Calculated properties

| formula | symmetry | system | functional | remark | result |
|---|---|---|---|---|---|
| amorphous indium gallium zinc oxide with an atomic ratio of In:Ga:Zn = 2:1:1 | - | O atom (bonded to 4 In; 3.88 Å from the defect) at interstitial H (charge -1; as a hydroxyl; nearest metals In at 2.5 Å, Zn at 2.5 Å, In at 2.6 Å, In at 2.6 Å and Zn at 2.7 Å) | HSE06 on r²SCAN geometries | such values missed their lab check; a learned potential made the glass; metals trap two of the electrons, and in HSE06 such forms are almost never as stable as charge +1 | ¹⁷O quadrupolar coupling constant C_Q -2.06 MHz |
| digenite (Cu₉S₅) | - | r2SCAN structure | DFT (r2SCAN) | - | G/A (ballistic) across (0001) 0.153 ×10¹⁵ S/m²; G/A (ballistic) across (10-10) 0.289 ×10¹⁵ S/m²; G/A (ballistic) across (11-20) 0.283 ×10¹⁵ S/m²; G/A (ballistic) across (10-11) 0.287 ×10¹⁵ S/m² |
| amorphous Ga2O3 | - | Ga atom (bonded to 5 O; 3.72 Å from the defect) at interstitial H (charge -1; as a hydroxyl; nearest metals Ga at 2.4 Å, Ga at 2.6 Å, Ga at 2.7 Å, Ga at 2.8 Å and Ga at 2.9 Å) | DFT (r2SCAN) | such values missed their lab check; a learned potential made the glass; metals trap two of the electrons, and in HSE06 such forms are almost never as stable as charge +1; includes a lasting rearrangement of the glass | quadrupole interaction constant C_Q of the ⁷¹Ga nucleus 8.9 MHz; asymmetry parameter η of the electric field gradient tensor 0.72 |
| β-Si₃N₄(0001), surface coverage 6.0 NH₂ nm⁻² and 6.0 NH nm⁻² | - | reaction N-H* + ZnEt2 → N-ZnEt* + C2H6 (first ligand exchange), 1.50 nm² cell | HSE06-D3(BJ)//r²SCAN+rVV10 | r2SCAN+rVV10 missed its lab check on barriers | surface reaction barrier from the adsorbed reactant, E_act 1.30 eV; apparent activation energy (TS relative to the separated reactants) 0.53 eV; reverse reaction barrier relative to the adsorbed product state 1.78 eV; overall reaction barrier, maximum energy rise from any state to a subsequent state, including product desorption 1.30 eV |
| CN adsorbed on the (110) facet of Al₃Ti with Al as the terminating layer | - | - | rev-vdW-DF2 | - | net Bader charge of the adsorbate -2.92 e; ΔΦ (after minus before adsorption) at one adsorbate per 1.4 nm² 0.05 eV; highest harmonic vibrational frequency of the adsorbate 997 cm-1 |
| a-InGaZnO₄ at a low density of 5.24 g/cm³ | - | In atom (with a share of the trapped electrons; neighbours O at 2.15, 2.18, 2.31 and 2.35 Å; nearest metal Zn at 2.64 Å; 2.8 Å from the defect) at interstitial H (charge -1; as a hydroxyl; nearest metals Ga at 2.5 Å, In at 2.8 Å, Zn at 3.1 Å, Ga at 3.2 Å and Zn at 5.4 Å) | DFT (r2SCAN) | not checked against measurements; a learned potential made the glass; it may ionize in a larger cell; metals trap two of the electrons, and in HSE06 such forms are almost never as stable as charge +1; includes a lasting rearrangement of the glass; without the cell's charged background, about 0.2 eV higher per unit of positive charge; with the core hole its sign may differ | initial-state contribution to the In 1s binding energy shift from the average over In atoms in the defect-free film 0.08 eV; initial-state In 1s core-level binding energy shift relative to the same atom in the defect-free structure -0.77 eV |
| Ti(CH₃NCH₂)(N(CH₃)₂)Cl₂ fragment on N–Ti-terminated TiN (100) | - | - | RPBE//rev-vdW-DF2 | the same calculation in rev-vdW-DF2 missed its lab check | ΔE_form, energy zero set by solid Ti and CH₄, NH₃, HCl and H₂ gases 0.89 eV |
| wurtzite Al₀.₆₇Sc₀.₃₃N with C and O substituting for 4.17% and 4.17% of the anions, respectively | - | stress-free, one quasi-random Al32Sc16C2N44O2 cell | hybrid DFT (HSE06) | the same calculation in r2SCAN+rVV10 missed its lab check | electromechanical coupling coefficient k_t² 21.2 % |
| adsorbate-free Ru (0001) facet | - | C atom (bonded to 3 H and C; one of 2 alike) of intact adsorbed acetone, coverage 0.99 per nm² | RPBE ΔSCF on r²SCAN+rVV10 geometries | not checked against measurements | core-level C 1s binding-energy shift (relative to C bonded to 3 H and C in gaseous acetone, after adding the adsorbate-free surface's work function) -1.78 eV |
| non-crystalline In-Zn oxide of metal composition In:Zn = 1:1 | - | O atom (bonded to 4 In and 1 Zn; to 3 In and 1 Zn without the defect; 1.66 Å from the defect) at an O vacancy (charge +2; the missing O was bonded to 2 In and 1 Zn; nearest metals In at 2.1 Å, Zn at 2.2 Å, In at 2.3 Å, Zn at 2.9 Å and In at 2.9 Å) | HSE06 on r²SCAN geometries | such values missed their lab check; a learned potential made the glass | ¹⁷O quadrupolar coupling constant C_Q -1.73 MHz |
| fragmentation of adsorbed Ti(CH₃)₂ into Ti(CH₃) and CH₃ adspecies on Si-terminated TiSi₂(111), Strukturbericht C54 | - | - | rev-vdW-DF2 | this method missed its lab check; the saddle is mainly another motion than the bond's breaking | reaction barrier measured from the adsorbed reactant 0.52 eV |
| clean Cu(110) surface versus an a-HfO₂ surface with 6.7 OH groups per nm² | - | initial uptake of tetrakis(dimethylamido)hafnium after the inhibitor butanethiol (100 Pa; a layer with a one-molecule gap in each cell wherever it stays), precursor at 10 Pa | transition-state theory on optB88-vdW//r²SCAN+rVV10 (no better than guessing on published processes) | r2SCAN+rVV10 missed its lab check on sticking probabilities; first steps on ideal surfaces, not a film's selectivity; one patch of a glass that a learned potential made; this approach missed its lab check on selectivity; uptake on Cu(110) is rough; uptake on HfO2 is rough | log10 of the uptake rate ratio of Cu(110) to HfO₂ at 150 °C -22.9; log10 of the uptake rate ratio of Cu(110) to HfO₂ at 250 °C -20.3; log10 of the uptake rate ratio of Cu(110) to HfO₂ at 350 °C -18.0 |
| non-crystalline Ga-Zn oxide of metal composition Ga:Zn = 1:2 | - | Zn atom (neighbours O at 1.93, 1.95, 2.01 and 2.10 Å; nearest metal Zn at 2.76 Å; 5.08 Å from the defect) at an O vacancy (charge +1; the missing O was bonded to 1 Ga and 3 Zn; nearest metals Ga at 1.9 Å, Zn at 2.2 Å, Zn at 2.3 Å, Zn at 2.5 Å and Zn at 3.5 Å) | HSE06 on r²SCAN geometries | not checked against measurements; a learned potential made the glass; it may ionize in a larger cell; the isotropic part lacks core polarization; this form is never the stable one in HSE06 | a_iso(⁶⁷Zn) 23.1 MHz; principal value of A(⁶⁷Zn) with the smallest magnitude 22.2 MHz; intermediate-magnitude principal component of the zinc-67 hyperfine interaction 22.5 MHz; largest-magnitude ⁶⁷Zn A-tensor principal component 24.7 MHz |
| tungsten disilicide | I4/mmm, tetragonal | C11b structure, in compression along [001], other stresses relaxed | DFT (r2SCAN) | past the first instability in r2SCAN | transverse strain along [100] at 18% compressive strain 5.7 %; transverse strain along [100] at 20% compressive strain 6.7 %; transverse strain along [100] at 22% compressive strain 7.3 %; transverse strain along [100] at 24% compressive strain 8.0 %; transverse strain along [100] at 26% compressive strain 8.9 %; transverse strain along [100] at 28% compressive strain 9.9 % |
| Al(C₂H₅)I adsorbed on the (110) facet of Al₃Ta with Al as the terminating layer | - | - | r²SCAN+rVV10//rev-vdW-DF2 | the same calculation in rev-vdW-DF2 missed its lab check | E_form using solid Al and CH₄, HI and H₂ gases as references -0.70 eV |
| Nb₄B₃C₂ | Cmcm, orthorhombic | r2SCAN structure, axes c < a < b | LAK | - | ⟨v_F⟩ 5.86 ×10⁵ m/s |